First-principles data

formula, space group, system, functional, remark, maximum zone-center phonon frequency (no LO-TO splitting) [cm⁻¹]
omega-Mo, -, -, DFT-PBEsol, without LO-TO splitting, 202
Al3Ga2InP6, "P31m, no. 157", -, MACE-MPA-0 (machine-learned potential), without LO-TO splitting, 400
CoAl3, P4/mmm, -, RPBE, without LO-TO splitting, 304
NbScSi2, "Pmn21, no. 31", +1.2% biaxial strain parallel to (010), DFT-PBEsol, without LO-TO splitting, 419
defect chalcopyrite Ga2HgS4, -, "+2% [001] uniaxial strain, lateral dimensions fixed", DFT-PBEsol, without LO-TO splitting, 353
CuAl2, "P-3m1, no. 164", +2% biaxial strain parallel to (0001), EAM (force field), without LO-TO splitting, 327
Ag2CuSn, Pm, -, PET-MAD-S 1.6 (machine-learned potential), without LO-TO splitting, 172
SnSiC2, "R3m, no. 160", in the PbSiC2 lattice, PET-OMat-S (machine-learned potential), without LO-TO splitting, 699
W2VTa, "P2/m, no. 10", -, PET-OMat-S (machine-learned potential), without LO-TO splitting, 271
Ru3CoSi8, "Pm-3m, no. 221", -, DFT-PBEsol, without LO-TO splitting, 368
Ni3SeO6, "R3, no. 146", -, DFT-PBEsol, not the ground state; without LO-TO splitting, 552
BaGeSi3O9, "P-6c2, no. 188", -, rigid-ion Morse (force field), without LO-TO splitting, 1038
AlPt, "Pm-3m, no. 221", in the NiAl lattice, DFT-PBEsol, without LO-TO splitting, 365
Ti4HfN5, "I4/m, no. 87", -, PET-OMat-S (machine-learned potential), without LO-TO splitting, 598
TiSiC2, P63mc, "+3% biaxial strain in the (0001) plane, other dimensions held", DFT-PBEsol, without LO-TO splitting, 754
CsMgF3, Pm-3m, -, DFT-PBEsol, without LO-TO splitting, 310